DFT results

compound  space group  system  method  remark  result  observed
PbCl2-type CaF2  -  (010)-oriented surface, 7.1 Å thick film  DFT-PBEsol  -  surface energy γ 0.6 J m-2  CaF2 (Fm-3m): surface energy = 0.45 J/m² (298 K)
Cu2SnS3  Cc  -  DFT (LDA)  -  shortest interatomic distance 2.238 angstrom  -
K2ReI3Cl3  Fmm2, #42  -  DFT (r2SCAN)  doubtful: it includes the strain energy of another functional's geometry  mixing energy relative to K2ReI6 and K2ReCl6 in the Fm-3m structure 23.27 meV atom⁻¹  -
SrPbRu2O6  I-42m  -  DFT-PBE  doubtful: it includes the strain energy of another functional's geometry  mixing energy relative to SrRuO3 and PbRuO3 in the I4/mcm structure -0.134 meV atom⁻¹  -
YNi2Rh3  Cmmm, #65  -  SevenNet-l3i5 (machine-learned potential)  -  cell volume per atom 16 Å³/atom  -
InGaSSe  R3m, #160  sheet, 4L  PBE+D3(BJ)  -  average distance from each atom to its closest neighbor 2.507 angstrom; geometric thickness (center to center of the outermost atoms) 29.02 angstrom; average spacing between neighboring layers 8.003 angstrom  -
Pt3Pd2  C2/m, #12  (001)-oriented surface, 8.7 Å thick film  MACE-MPA-0 (machine-learned potential)  -  surface energy γ 1.9 J m-2  -
MnZnOTe  P3m1, #156  (11-20)-oriented surface, 3.9 Å thick film  LDA+U  -  electron affinity 3.1 eV  -